Calculated properties

stack of MoSe2, WSe2 and WSe2 (bottom to top) in AbA BcB CbC stacking, sites lettered from the bottom, anions in capitals, strained to a common lattice; r2SCAN+rVV10 (remark: not checked against measurements); interlayer electron transfer from layer 1 up to layer 2 0.31 ×10¹² cm⁻²; interlayer electron transfer from layer 2 up to layer 3 0.08 ×10¹² cm⁻²
wurtzite AlN with Mg on 16.7% of the cation sites and Hf on 16.7% of the cation sites, (0001) film at -2% biaxial strain, one quasi-random Al32Mg8Hf8N48 cell; r2SCAN meta-GGA (remark: not checked against measurements); longitudinal wave velocity along the c axis at constant electric displacement 8.04 km s⁻¹
zinc-blende InP in F-43m, vacancy of P, net spin 1 μB at charge 0 and 0 μB at charge -1; r2SCAN meta-GGA (remark: one charge is never the lowest (negative U); this method missed its lab check); (-1/0) defect level above the top of the valence band 0.69 eV; (-1/0) defect level below the bottom of the conduction band 0.34 eV
Si in No. 227, interstitial nitrogen atom at a 90° Shockley partial dislocation, Burgers vector 1/6⟨112⟩, line along ⟨110⟩, glide plane (111), core structure: glide set, with the double-period reconstruction, one defect per 15.4 Å of line; HSE06 on r2SCAN geometries (remark: the same calculation in r2SCAN missed its lab check); Eb to the dislocation (Eb > 0 attractive), EF − E_VBM = 0.09 eV 1.70 eV; Eb to the dislocation (Eb > 0 attractive), EF − E_VBM = 0.97 eV 1.63 eV